Relaxed structures from a DFT study of the reaction SiH3N(CH3)2* → N(CH3)2* + SiH3* on Si-terminated C54-TiSi2(111) precovered with 3.7 N(CH3)2 per nm²

They can include metastable forms and reference structures, such as a clean host or a free molecule. Learned potentials proposed many of the starting structures, and made any amorphous part.

A slab (C10H30N5Si48Ti24), relaxed in rev-vdW-DF2 with the first 30 atoms held:
117
Lattice="11.8869 0 0 -3.2621 11.4608 0 0 0 25" pbc="T T F"
Si 0.07 2.651 6
Si 6.014 2.651 6
Si 2.945 6.471 6
Si 8.889 6.471 6
Si -0.123 10.292 6
Si 5.82 10.292 6
Si 3.042 1.896 6.934
Si 8.986 1.896 6.934
Si -0.026 5.716 6.934
Si 5.917 5.716 6.934
Si 2.849 9.536 6.934
Si 8.792 9.536 6.934
Ti 5.072 0.384 7.256
Ti 11.016 0.384 7.256
Ti 2.004 4.204 7.256
Ti 7.947 4.204 7.256
Ti -1.065 8.024 7.256
Ti 4.879 8.024 7.256
Ti -0.968 3.448 8.19
Ti 4.975 3.448 8.19
Ti 1.907 7.269 8.19
Ti 7.85 7.269 8.19
Ti -1.162 11.089 8.19
Ti 4.782 11.089 8.19
Si 1.062 1.936 8.512
Si 7.005 1.936 8.512
Si 3.937 5.757 8.512
Si 9.88 5.757 8.512
Si 0.868 9.577 8.512
Si 6.812 9.577 8.512
Si -2.149 8.84 9.435
Si 3.801 8.839 9.444
Si 3.998 1.21 9.472
Si 9.935 1.209 9.45
Si 0.918 5.024 9.454
Si 6.871 5.019 9.46
Si 2.934 3.451 9.711
Si 8.873 3.462 9.719
Si -0.149 7.28 9.707
Si 5.808 7.267 9.716
Si 2.726 11.095 9.732
Si 8.67 11.1 9.738
Si -0.074 2.712 10.567
Si 5.901 2.697 10.574
Si 2.806 6.504 10.559
Si 8.771 6.496 10.595
Si -0.214 10.388 10.593
Si 5.743 10.383 10.577
Ti 7.932 1.19 11.111
Ti 1.813 8.818 11.101
Ti 7.761 8.808 11.095
Ti 1.958 1.22 11.18
Ti -1.065 5.016 11.157
Ti 4.861 5.023 11.16
Ti 1.899 4.22 11.851
Ti 7.86 4.239 11.896
Ti -1.2 7.974 11.885
Ti 4.785 7.994 11.89
Ti 4.98 0.388 11.988
Ti 10.916 0.399 12.002
Si 3.89 2.721 12.204
Si 9.886 2.743 12.216
Si 0.902 6.528 12.248
Si 6.85 6.527 12.229
Si -2.167 10.336 12.169
Si 3.789 10.351 12.158
Si 6.224 2.599 12.946
Si 0.166 9.885 12.93
Si 6.106 9.906 12.916
Si 0.289 2.481 13.057
Si 3.176 6.256 13.069
Si 9.14 6.324 13.211
N 0.96 11.044 14.09
N 6.875 11.043 14.099
H 2.53 0.842 14.264
H 8.489 0.92 14.254
H 2.566 9.699 14.468
H 8.458 9.668 14.482
H 5.262 5.281 14.677
N 0.435 2.936 14.758
H 2.545 3.063 14.76
N 3.415 6.275 14.816
C 9.22 0.416 14.9
C 3.345 0.453 14.887
H 10.244 3.249 14.968
N 9.161 6.261 14.964
C 7.879 10.442 15.005
C 1.984 10.471 14.988
H 7.688 4.768 15.118
H -1.257 7.757 15.095
H 1.615 7.285 15.21
H 3.93 1.299 15.284
H 2.671 11.268 15.318
H 9.8 1.176 15.444
C 1.688 3.293 15.408
C 4.623 5.763 15.432
H 8.57 11.226 15.358
C -0.703 3.445 15.503
H 1.724 4.374 15.628
H -0.625 4.541 15.637
H 5.416 11.256 15.64
C 2.526 6.956 15.734
H -0.356 11.357 15.738
C 8.281 5.433 15.765
C -1.904 7.156 15.755
H 5.208 6.57 15.915
H 1.507 10.02 15.879
H 7.381 9.98 15.879
H 4.378 5.011 16.209
H 3.012 7.844 16.185
H 1.801 2.745 16.364
H 7.585 6.05 16.367
H 9.361 7.85 16.357
H -0.755 2.979 16.507
H 8.857 4.803 16.472
H -1.258 6.596 16.461
H 2.226 6.289 16.567
